Relaxed structures from a DFT study of interstitial Li at the perfect basal screw dislocation in GaN (P63mc)

They can include metastable forms and reference structures, such as a clean host or a free molecule. Learned potentials proposed many of the starting structures, and made any amorphous part.

The defect in the perfect supercell (Ga288LiN288, charge +1), relaxed in r2SCAN:
577
Lattice="16.5425 -15.5511 0 16.5425 15.5511 0 0 0 12.7345" pbc="T T T"
Ga 14.704 -12.962 0
N 14.707 -11.012 0.001
N 20.218 -11.004 0
Ga 12.867 -10.371 0
N 12.869 -8.419 0
N 18.381 -8.414 0
N 23.893 -8.417 -0.001
Ga 9.194 -7.783 0
Ga 14.705 -7.776 0
Ga 20.219 -7.774 0
N 9.193 -5.828 0
N 14.706 -5.825 0
N 20.218 -5.824 0
N 25.731 -5.827 0
Ga 7.358 -5.194 -0.001
Ga 12.869 -5.187 0
Ga 18.381 -5.184 0
Ga 23.892 -5.186 0
N 7.351 -3.237 0.001
N 12.867 -3.234 0
N 18.38 -3.232 0
N 23.893 -3.234 0
Ga 9.197 -2.599 0
Ga 14.706 -2.595 0
Ga 20.218 -2.593 0
Ga 25.729 -2.596 0
N 3.659 -0.664 0.029
N 14.705 -0.642 0
N 20.219 -0.64 0
N 25.733 -0.643 0
N 31.254 -0.647 0.002
Ga 12.868 -0.004 0
Ga 18.381 -0.003 0
Ga 23.894 -0.004 0
Ga 29.407 -0.004 0.001
N 7.352 1.949 0
N 12.865 1.949 0
N 23.896 1.95 0
N 29.413 1.947 0.001
N 18.381 1.952 0
Ga 9.195 2.59 -0.001
Ga 14.704 2.587 0
Ga 20.219 2.588 0
Ga 25.733 2.587 0
N 9.188 4.541 0
N 14.703 4.542 0
N 20.218 4.544 0
N 25.735 4.54 0
Ga 12.863 5.176 0
Ga 18.38 5.179 0
Ga 23.897 5.176 0.001
N 12.862 7.13 0
N 18.381 7.138 0.001
N 23.897 7.132 0.002
Ga 9.189 7.772 0
Ga 20.22 7.767 -0.001
N 18.387 12.329 0.012
N 15.631 -13.611 1.592
Ga 17.455 -12.945 1.592
N 11.95 -11.012 1.592
N 17.462 -11.004 1.592
Ga 15.622 -10.365 1.592
Ga 21.139 -10.362 1.592
N 10.112 -8.419 1.592
N 15.624 -8.416 1.592
N 21.137 -8.414 1.592
Ga 11.95 -7.78 1.592
Ga 17.462 -7.774 1.592
Ga 22.976 -7.776 1.592
N 6.433 -5.824 1.592
N 11.95 -5.827 1.592
N 17.462 -5.824 1.592
N 22.975 -5.825 1.592
Ga 10.114 -5.191 1.592
Ga 15.625 -5.185 1.592
Ga 21.137 -5.184 1.592
Ga 26.647 -5.189 1.592
N 4.581 -3.221 1.592
N 10.11 -3.236 1.592
N 15.624 -3.233 1.592
N 21.137 -3.233 1.592
N 26.648 -3.236 1.592
Ga 6.44 -2.597 1.592
Ga 11.951 -2.596 1.592
Ga 17.462 -2.594 1.592
Ga 22.974 -2.594 1.592
Ga 28.481 -2.598 1.592
Li 2.757 -1.391 1.592
N 0.953 -0.665 1.592
N 6.456 -0.642 1.592
N 11.949 -0.643 1.592
N 17.462 -0.64 1.592
N 22.976 -0.641 1.592
N 28.492 -0.645 1.592
Ga 10.115 -0.004 1.592
Ga 15.624 -0.003 1.592
Ga 21.137 -0.003 1.592
Ga 26.65 -0.005 1.592
Ga 32.17 -0.009 1.592
Ga 4.672 0.052 1.592
N 10.108 1.948 1.592
N 26.654 1.948 1.592
N 4.601 1.971 1.592
N 15.623 1.951 1.592
N 21.138 1.951 1.592
Ga 6.45 2.606 1.592
Ga 11.948 2.587 1.592
Ga 17.461 2.588 1.592
Ga 22.976 2.587 1.592
Ga 28.49 2.587 1.592
N 6.434 4.549 1.592
N 11.945 4.54 1.592
N 17.461 4.544 1.592
N 22.976 4.542 1.592
Ga 10.108 5.18 1.592
Ga 15.622 5.178 1.592
Ga 21.139 5.179 1.592
Ga 26.654 5.178 1.592
N 10.106 7.132 1.592
N 15.621 7.135 1.592
N 21.138 7.137 1.592
Ga 11.944 7.768 1.592
Ga 17.459 7.768 1.592
Ga 22.979 7.768 1.592
N 11.944 9.723 1.592
N 17.455 9.733 1.592
Ga 15.6 10.332 1.592
Ga 21.141 10.354 1.592
N 15.569 12.292 1.591
Ga 17.363 12.877 1.591
N 18.378 -13.58 3.189
Ga 14.704 -12.962 3.183
N 14.707 -11.012 3.183
N 20.218 -11.004 3.184
Ga 12.867 -10.371 3.183
Ga 18.38 -10.362 3.185
N 12.869 -8.419 3.184
N 18.381 -8.414 3.184
N 23.893 -8.417 3.185
Ga 9.194 -7.783 3.183
Ga 14.705 -7.776 3.184
Ga 20.219 -7.774 3.184
N 9.193 -5.828 3.183
N 14.706 -5.825 3.184
N 20.218 -5.824 3.184
N 25.731 -5.827 3.184
Ga 7.358 -5.194 3.184
Ga 12.869 -5.187 3.184
Ga 18.381 -5.184 3.184
Ga 23.892 -5.186 3.184
N 7.351 -3.237 3.183
N 12.867 -3.234 3.183
N 18.381 -3.232 3.184
N 23.893 -3.234 3.184
N 29.397 -3.238 3.187
Ga 9.197 -2.599 3.184
Ga 14.706 -2.595 3.184
Ga 20.218 -2.593 3.184
Ga 25.729 -2.596 3.184
N 3.659 -0.664 3.155
N 9.196 -0.646 3.185
N 14.705 -0.642 3.184
N 20.219 -0.64 3.184
N 25.733 -0.643 3.183
N 31.254 -0.647 3.182
Ga 7.37 0 3.191
Ga 12.868 -0.004 3.184
Ga 18.381 -0.003 3.184
Ga 23.894 -0.004 3.183
Ga 29.407 -0.005 3.182
Ga 1.799 0.053 3.249
N 7.352 1.949 3.184
N 12.865 1.949 3.184
N 23.896 1.95 3.183
N 29.413 1.947 3.183
N 18.381 1.952 3.183
Ga 3.679 2.606 3.189
Ga 9.195 2.59 3.185
Ga 14.704 2.587 3.184
Ga 20.219 2.588 3.184
Ga 25.733 2.587 3.183
N 9.188 4.541 3.184
N 14.703 4.542 3.184
N 20.218 4.544 3.183
N 25.735 4.54 3.183
Ga 7.353 5.185 3.186
Ga 12.863 5.176 3.184
Ga 18.38 5.179 3.184
Ga 23.897 5.177 3.183
N 12.862 7.13 3.184
N 18.381 7.138 3.183
N 23.898 7.132 3.182
Ga 9.189 7.772 3.184
Ga 14.699 7.762 3.187
Ga 20.22 7.767 3.184
N 14.696 9.718 3.189
N 20.221 9.732 3.187
Ga 12.856 10.358 3.186
Ga 18.379 10.353 3.185
N 18.388 12.33 3.17
Ga 14.68 12.952 3.198
Ga 3.726 -2.673 3.267
N 15.623 -13.602 4.777
Ga 17.452 -12.944 4.789
N 11.95 -11.012 4.775
N 17.461 -11.002 4.777
Ga 15.62 -10.365 4.776
Ga 21.138 -10.364 4.777
N 10.112 -8.42 4.775
N 15.624 -8.416 4.775
N 21.137 -8.416 4.776
Ga 11.95 -7.78 4.775
Ga 17.461 -7.775 4.776
Ga 22.975 -7.776 4.776
N 6.443 -5.834 4.777
N 11.95 -5.827 4.775
N 17.462 -5.824 4.776
N 22.974 -5.825 4.776
Ga 10.114 -5.191 4.776
Ga 15.625 -5.185 4.775
Ga 21.137 -5.185 4.776
Ga 26.647 -5.189 4.777
N 4.623 -3.261 4.819
N 10.111 -3.236 4.775
N 15.624 -3.233 4.775
N 21.137 -3.233 4.775
N 26.647 -3.236 4.777
Ga 6.459 -2.6 4.786
Ga 11.951 -2.597 4.775
Ga 17.462 -2.594 4.775
Ga 22.974 -2.595 4.776
Ga 28.481 -2.597 4.779
N 0.907 -0.643 4.794
N 6.428 -0.647 4.77
N 11.949 -0.644 4.776
N 17.462 -0.641 4.775
N 22.976 -0.642 4.775
N 28.492 -0.644 4.774
Ga 4.593 -0.008 4.771
Ga 10.115 -0.005 4.778
Ga 15.624 -0.003 4.776
Ga 21.137 -0.003 4.775
Ga 26.65 -0.005 4.775
Ga 32.15 0 4.784
N 4.59 1.94 4.77
N 10.108 1.948 4.776
N 26.654 1.948 4.775
N 15.623 1.951 4.776
N 21.138 1.951 4.775
Ga 6.434 2.589 4.776
Ga 11.948 2.587 4.776
Ga 17.461 2.587 4.775
Ga 22.976 2.587 4.775
Ga 28.49 2.587 4.775
N 6.43 4.539 4.775
N 11.945 4.54 4.776
N 17.461 4.543 4.775
N 22.977 4.542 4.775
Ga 10.108 5.179 4.777
Ga 15.622 5.177 4.776
Ga 21.139 5.177 4.775
Ga 26.654 5.178 4.775
N 10.106 7.131 4.776
N 15.623 7.132 4.777
N 21.139 7.134 4.775
Ga 11.943 7.768 4.777
Ga 17.459 7.767 4.776
Ga 22.982 7.761 4.776
N 11.943 9.722 4.777
N 17.461 9.727 4.775
Ga 21.15 10.33 4.792
Ga 15.618 10.357 4.777
N 15.624 12.315 4.773
Ga 17.457 12.954 4.779
N 18.38 -13.602 6.368
Ga 14.7 -12.96 6.369
N 14.706 -11.01 6.367
N 20.218 -11.012 6.366
Ga 12.866 -10.371 6.367
Ga 18.382 -10.364 6.37
N 12.868 -8.419 6.367
N 18.381 -8.416 6.368
N 23.892 -8.42 6.367
Ga 9.195 -7.784 6.367
Ga 14.705 -7.777 6.368
Ga 20.218 -7.775 6.368
N 9.196 -5.829 6.368
N 14.706 -5.826 6.367
N 20.218 -5.824 6.367
N 25.73 -5.828 6.368
Ga 7.361 -5.195 6.37
Ga 12.869 -5.188 6.367
Ga 18.381 -5.184 6.367
Ga 23.892 -5.187 6.368
N 7.363 -3.24 6.373
N 12.868 -3.235 6.367
N 18.381 -3.233 6.367
N 23.892 -3.234 6.368
N 29.408 -3.237 6.367
Ga 3.675 -2.6 6.386
Ga 9.201 -2.598 6.37
Ga 14.707 -2.595 6.367
Ga 20.218 -2.594 6.367
Ga 25.729 -2.596 6.368
N 3.673 -0.647 6.362
N 9.188 -0.645 6.367
N 14.705 -0.642 6.367
N 20.219 -0.641 6.367
N 25.733 -0.643 6.366
N 31.242 -0.646 6.37
Ga 1.836 0 6.38
Ga 7.353 -0.005 6.368
Ga 12.868 -0.004 6.368
Ga 18.381 -0.003 6.367
Ga 23.894 -0.004 6.367
Ga 29.402 -0.005 6.369
N 7.348 1.946 6.366
N 12.865 1.949 6.368
N 23.896 1.949 6.367
N 29.409 1.947 6.367
N 18.381 1.951 6.367
Ga 3.676 2.59 6.368
Ga 9.19 2.587 6.367
Ga 14.704 2.587 6.368
Ga 20.219 2.587 6.367
Ga 25.733 2.586 6.367
N 9.187 4.539 6.367
N 14.703 4.541 6.367
N 20.219 4.542 6.367
N 25.735 4.539 6.367
Ga 7.351 5.18 6.368
Ga 12.865 5.178 6.368
Ga 18.38 5.176 6.367
Ga 23.897 5.175 6.368
N 12.864 7.132 6.367
N 18.379 7.132 6.367
N 23.899 7.13 6.368
Ga 9.188 7.771 6.368
Ga 14.701 7.768 6.368
Ga 20.218 7.76 6.37
N 14.703 9.724 6.367
N 20.216 9.716 6.373
Ga 12.862 10.36 6.368
Ga 18.38 10.356 6.369
N 18.382 12.314 6.365
Ga 14.699 12.952 6.369
N 15.624 -13.603 7.959
Ga 17.459 -12.958 7.959
N 11.95 -11.011 7.959
N 17.462 -11.009 7.959
Ga 15.623 -10.367 7.959
Ga 21.138 -10.369 7.959
N 10.113 -8.42 7.959
N 15.625 -8.417 7.959
N 21.136 -8.419 7.959
Ga 11.95 -7.781 7.959
Ga 17.462 -7.775 7.959
Ga 22.974 -7.778 7.959
N 6.436 -5.83 7.959
N 11.951 -5.828 7.959
N 17.462 -5.824 7.959
N 22.974 -5.827 7.959
Ga 10.116 -5.191 7.959
Ga 15.625 -5.185 7.959
Ga 21.137 -5.185 7.959
Ga 26.648 -5.189 7.959
N 4.601 -3.241 7.959
N 10.116 -3.237 7.959
N 15.624 -3.233 7.959
N 21.137 -3.233 7.959
N 26.65 -3.236 7.959
Ga 6.441 -2.6 7.959
Ga 11.954 -2.596 7.959
Ga 17.462 -2.594 7.959
Ga 22.974 -2.595 7.959
Ga 28.486 -2.598 7.959
N 0.915 -0.647 7.959
N 6.431 -0.647 7.959
N 11.946 -0.643 7.959
N 17.462 -0.641 7.959
N 22.976 -0.642 7.959
N 28.487 -0.645 7.959
Ga 4.598 -0.004 7.959
Ga 10.11 -0.004 7.959
Ga 15.625 -0.004 7.959
Ga 21.137 -0.003 7.959
Ga 26.648 -0.005 7.959
Ga 32.16 -0.003 7.959
N 4.593 1.945 7.959
N 10.106 1.948 7.959
N 15.623 1.95 7.959
N 26.653 1.948 7.959
N 21.138 1.951 7.959
Ga 6.433 2.588 7.959
Ga 11.947 2.587 7.959
Ga 17.461 2.587 7.959
Ga 22.977 2.585 7.959
Ga 28.488 2.588 7.959
N 6.431 4.538 7.959
N 11.945 4.54 7.959
N 17.46 4.541 7.959
N 22.978 4.539 7.959
Ga 10.107 5.179 7.959
Ga 15.622 5.177 7.959
Ga 21.14 5.173 7.959
Ga 26.653 5.177 7.959
N 10.107 7.131 7.959
N 15.622 7.133 7.959
N 21.14 7.129 7.959
Ga 11.944 7.769 7.959
Ga 17.459 7.767 7.959
Ga 22.979 7.764 7.959
N 11.945 9.723 7.959
N 17.46 9.724 7.959
Ga 15.62 10.358 7.959
Ga 21.142 10.353 7.959
N 15.623 12.314 7.959
Ga 17.457 12.95 7.959
Ga 14.7 -12.96 9.549
Ga 18.382 -10.364 9.549
Ga 7.361 -5.195 9.548
N 7.363 -3.24 9.546
Ga 3.675 -2.6 9.532
Ga 9.201 -2.598 9.549
Ga 25.729 -2.596 9.55
N 31.242 -0.646 9.548
Ga 1.836 0 9.538
Ga 29.402 -0.005 9.549
N 23.899 7.13 9.55
Ga 20.218 7.76 9.548
N 20.216 9.716 9.546
Ga 18.38 10.356 9.549
Ga 14.699 12.951 9.549
N 18.38 -13.602 9.55
N 14.706 -11.01 9.551
N 20.218 -11.012 9.552
Ga 12.866 -10.371 9.551
N 12.868 -8.419 9.551
N 18.381 -8.416 9.55
N 23.892 -8.42 9.551
Ga 9.195 -7.784 9.551
Ga 14.705 -7.777 9.551
Ga 20.218 -7.775 9.55
N 9.196 -5.829 9.55
N 14.706 -5.826 9.551
N 20.218 -5.824 9.551
N 25.73 -5.828 9.55
Ga 12.869 -5.188 9.551
Ga 18.381 -5.184 9.551
Ga 23.892 -5.187 9.55
N 12.868 -3.235 9.551
N 18.38 -3.232 9.551
N 23.892 -3.234 9.55
N 29.407 -3.237 9.551
Ga 14.707 -2.595 9.551
Ga 20.218 -2.594 9.551
N 3.673 -0.647 9.556
N 9.188 -0.645 9.552
N 14.705 -0.642 9.551
N 20.219 -0.641 9.551
N 25.733 -0.643 9.552
Ga 7.353 -0.005 9.55
Ga 12.868 -0.004 9.55
Ga 18.381 -0.003 9.551
Ga 23.894 -0.004 9.551
N 7.348 1.946 9.552
N 12.865 1.949 9.55
N 23.896 1.949 9.551
N 29.409 1.947 9.55
N 18.38 1.951 9.551
Ga 3.676 2.59 9.55
Ga 9.19 2.587 9.551
Ga 14.704 2.587 9.551
Ga 20.219 2.587 9.551
Ga 25.733 2.586 9.551
N 9.187 4.539 9.551
N 14.703 4.541 9.551
N 20.219 4.542 9.551
N 25.735 4.539 9.551
Ga 7.351 5.18 9.55
Ga 12.865 5.178 9.55
Ga 18.38 5.176 9.551
Ga 23.897 5.175 9.55
N 12.864 7.132 9.551
N 18.379 7.132 9.551
Ga 9.188 7.771 9.55
Ga 14.701 7.768 9.55
N 14.702 9.723 9.55
Ga 12.862 10.36 9.55
N 18.382 12.314 9.553
N 15.623 -13.602 11.142
Ga 17.453 -12.944 11.13
N 11.95 -11.012 11.143
N 17.461 -11.002 11.141
Ga 15.621 -10.366 11.142
Ga 21.139 -10.365 11.141
N 10.112 -8.42 11.143
N 15.624 -8.416 11.143
N 21.137 -8.416 11.142
Ga 11.95 -7.78 11.143
Ga 17.461 -7.775 11.142
Ga 22.975 -7.776 11.142
N 6.442 -5.834 11.141
N 11.95 -5.827 11.143
N 17.462 -5.824 11.143
N 22.974 -5.825 11.142
Ga 10.114 -5.191 11.142
Ga 15.625 -5.185 11.143
Ga 21.137 -5.184 11.143
Ga 26.647 -5.189 11.142
N 4.623 -3.26 11.099
N 10.111 -3.237 11.143
N 15.624 -3.233 11.143
N 21.137 -3.233 11.143
N 26.647 -3.236 11.141
Ga 6.459 -2.599 11.133
Ga 11.951 -2.597 11.143
Ga 17.462 -2.594 11.143
Ga 22.974 -2.595 11.143
Ga 28.481 -2.597 11.139
N 0.907 -0.643 11.124
N 6.428 -0.647 11.148
N 11.949 -0.644 11.142
N 17.462 -0.641 11.143
N 22.976 -0.642 11.143
N 28.492 -0.644 11.144
Ga 4.593 -0.008 11.148
Ga 10.115 -0.005 11.14
Ga 15.624 -0.003 11.143
Ga 21.137 -0.003 11.143
Ga 26.65 -0.005 11.143
Ga 32.15 0 11.133
N 4.591 1.94 11.148
N 10.108 1.948 11.142
N 26.654 1.948 11.143
N 15.623 1.951 11.143
N 21.138 1.951 11.143
Ga 6.434 2.589 11.142
Ga 11.948 2.587 11.142
Ga 17.461 2.587 11.143
Ga 22.976 2.587 11.143
Ga 28.49 2.587 11.143
N 6.43 4.539 11.143
N 11.945 4.54 11.142
N 17.461 4.543 11.143
N 22.977 4.542 11.143
Ga 10.108 5.179 11.142
Ga 15.622 5.177 11.142
Ga 21.139 5.177 11.143
Ga 26.654 5.178 11.143
N 10.106 7.131 11.142
N 15.623 7.132 11.142
N 21.139 7.135 11.143
Ga 11.943 7.768 11.142
Ga 17.459 7.767 11.142
Ga 22.982 7.762 11.142
N 11.943 9.722 11.141
N 17.46 9.727 11.143
Ga 21.15 10.331 11.127
Ga 15.618 10.357 11.141
N 15.624 12.315 11.145
Ga 17.456 12.953 11.139
N 18.378 -13.58 12.729
Ga 18.38 -10.362 12.733
N 29.397 -3.238 12.731
Ga 3.725 -2.674 12.652
N 9.196 -0.646 12.733
Ga 7.37 0 12.727
Ga 1.799 0.052 12.669
Ga 3.679 2.605 12.729
Ga 7.354 5.185 12.732
Ga 14.699 7.763 12.731
N 14.696 9.718 12.729
N 20.221 9.732 12.731
Ga 12.856 10.358 12.732
Ga 18.378 10.353 12.732
Ga 14.679 12.952 12.72
